Computed values

O4 W1 Y1 in Cmmm by r²SCAN+U => formation energy -2.91 eV atom⁻¹